Calculated properties

formula & symmetry & case & functional & remark & result & experiment \\
\hline
Sc3Pd2In3 & P-62m & (10-10) surface, 6.4 Å film & hybrid DFT (HSE06) & - & calculated bandgap 0.00 eV & - \\
lanthanum vanadate & I4₁/a & (001) facet, thickness t = 14.8 Å & HISS+SOC & - & electron affinity (EA) 3.14 eV & - \\
alpha-cristobalite SiO2 & P41212 & Au substituting for Si, 25% Au & AM05 & - & calculated HOMO-LUMO gap 0.000 eV & - \\
A15 IrNb₃ & - & Lu substituting for Nb, Lu doping level: 4.17% & DFT (r2SCAN) & - & electronic DOS in a window of about ±0.4 eV centered on the Fermi energy 0.646 states/eV per atom & - \\
Pt₈Ti & - & (100)-cut slab, about 8 Å thick, with palladium in place of the outermost platinum & DFT-PBEsol & - & electronic DOS in a window of about ±0.2 eV centered on the Fermi energy 1.115 states/eV per atom & - \\
Pb₃S₂Te₃Zn₂ & Cm & neutral Te monovacancy (site 2 of 3), pure-element reservoirs, 30-atom supercell & mBEEF & doubtful: it includes the strain energy of another functional's geometry & defect formation energy 1.51 eV & - \\
Be₂SSe₄Zn₃ & Imm2 & - & mBEEF & doubtful: it includes the strain energy of another functional's geometry & E_f -0.81 eV atom⁻¹ & - \\
Ta₂Zr & P6₃/mmc & (10-10) facet, thickness t = 14.4 Å & hybrid DFT (HSE06) & - & electronic DOS in a window of about ±0.2 eV centered on the Fermi energy 1.133 states/eV per atom & - \\
IrNi5 & P-62m & (10-10) surface, 7.5 Å film & DFT-PBEsol & - & work function φ 4.76 eV & - \\
Co₃Ru₂ & - & (100)-cut slab, approximately 11 Å thick, {211} in cubic notation, with copper replacing the outermost ruthenium & DFT (r2SCAN) & doubtful & work function φ 4.74 eV & - \\
GaSi₃W₂ & P4mm & neutral W monovacancy (next to 1 Ga and 9 Si), 24-atom simulation cell & DFT-PBEsol & - & electronic DOS in a window of about ±0.4 eV centered on the Fermi energy 0.336 states/eV per atom & - \\
Ta3S2 & I4/mmm & neutral C interstitial, 25-atom cell, from the pure elements & HSE06+D3(BJ) & doubtful: it includes the strain energy of another functional's geometry & defect formation energy 1.61 eV & - \\
cadmium cyanamide & R-3m & Ge substituting for N, site fraction 1/16 & hybrid DFT (HSE06) & - & calculated max. energy gap near EF 1.399 eV; calculated HOMO-LUMO gap 0.000 eV; total spin moment per cell 1 μB; maximum spin magnetic moment on a single atom 0.263 μB & - \\
Al₃As₂InN₂ & P3m1 & - & PET-OMat-S (machine-learned potential) & - & cell volume per atom 18.0 Å³/atom & - \\
hexagonal GST-147 & - & - & hybrid DFT (HSE06) & - & calculated max. energy gap near EF 0.449 eV; calculated HOMO-LUMO gap 0.449 eV & GeSb4Te7 (amorphous): optical gap = 0.5 eV (film, optical transmission) \\
AgAl₄Ge₂La & R-3m & (10-10) facet, thickness t = 4.9 Å & hybrid DFT (HSE06) & - & electronic DOS in a window of about ±0.2 eV centered on the Fermi energy 0.485 states/eV per atom & - \\
GaGeRu₄Zn₂ & P4/mmm & Si substituting for Ge, site fraction 1/4 & rev-vdW-DF2 & - & electronic DOS in a window of about ±0.4 eV centered on the Fermi energy 0.991 states/eV per atom & - \\
Al₂As₇In₅ & P1 & neutral antisite In on the As sublattice (site 6 of 7), 28-atom simulation cell & optB86b-vdW & doubtful & total spin moment per cell 0.369 μB; maximum spin magnetic moment on a single atom 0.055 μB & - \\
Ag₂LaMg & P6₃/mmc & (10-10) facet, thickness t = 8.3 Å & PET-OMAD-S (machine-learned potential) & - & specific surface energy 1.02 J/m^2 & - \\
BiO₃Sc & P2₁/c & - & r2SCAN+rVV10 & - & E_f -2.58 eV atom⁻¹ & - \\
O₄TiV & - & (010)-cut slab, approximately 8 Å in thickness, {100}-oriented with respect to the parent tetragonal axes & HSE03 & - & total magnetic moment per atom 0.17 μB per atom & - \\
Br₁₂CSc₇ & R3 & Cl substituting for Br (site 3 of 4), site fraction 1/24 & PET-MAD-S 1.6 (machine-learned potential) & - & ΔE_sub -0.46 eV & - \\
MoPt₇ & I4/mmm & neutral Pt monovacancy (next to 12 Pt), 40-atom simulation cell & DFT (r2SCAN) & - & average outward displacement of the defect's nearest neighbors -0.033 Å; maximum host-atom displacement 0.054 Å & - \\
Pd₆ZnZr & P4/mmm & neutral Zn monovacancy, 32-atom simulation cell & DFT (r2SCAN) & - & average outward displacement of the defect's nearest neighbors 0.007 Å; maximum host-atom displacement 0.050 Å & - \\
orthorhombic beryllium silicon nitride & Pna2₁ & - & r2SCAN0 & - & calculated max. energy gap near EF 7.661 eV; calculated HOMO-LUMO gap 7.661 eV & - \\
ordered Mg₀.₃₇₅Zn₀.₆₂₅O & Pm & - & DFT-PBEsol & - & electron effective mass 0.22 m₀ & - \\
Ga₅Ni₄Ru & P4/mmm & - & MACE-MPA-0 (machine-learned potential) & - & bulk modulus B0 161 GPa & - \\
SrY4In5 & P4/mmm & (101) surface, 11.1 Å film & hybrid DFT (HSE06) & - & work function φ 3.28 eV & - \\
Cl₅Cs₂NbO & I4mm & Se substituting for Cl (site 1 of 2), site fraction 1/20 & DFT (r2SCAN) & - & total spin moment per cell 1 μB; maximum spin magnetic moment on a single atom 0.661 μB & - \\
Ag₃Ni₂O₆Pt & C2/m & neutral O monovacancy (site 1 of 2), 36-atom simulation cell & DFT-PBEsol & - & electronic DOS in a window of about ±0.4 eV centered on the Fermi energy 0.361 states/eV per atom; spin polarisation near the Fermi level 47.23 %; total spin moment per cell 8.783 μB; maximum spin magnetic moment on a single atom 1.238 μB & - \\
HfLa₄O₁₂Ti₂ & R-3 & - & MACE-MPA-0 (machine-learned potential) & - & cell volume per atom 13.0 Å³/atom & - \\
Sr4O3F2 & C2/m & - & SevenNet-l3i5+D3(BJ) (machine-learned potential) & - & E_f -3.18 eV atom⁻¹ & - \\